At the DFT-HSE06 level, Na4BaP2 (R-3m, No. 166) shows a computed smallest valence-to-conduction band separation at the same k-point of 1.62 eV and a computed E_g^SOC of 1.60 eV.
According to DFT-r2SCAN, Nb14WIr (Cmmm, No. 65) has a n(Nb 4d) per atom summed over filled states of 4.2, an occupied Nb 4d band center relative to the Fermi level of -1.78 eV, a n(W 5d) per atom summed over filled states of 5.0, an occupied W 5d band center relative to the Fermi level of -2.00 eV, a n(Ir 5d) per atom summed over filled states of 7.8 and an occupied Ir 5d band center relative to the Fermi level of -3.52 eV.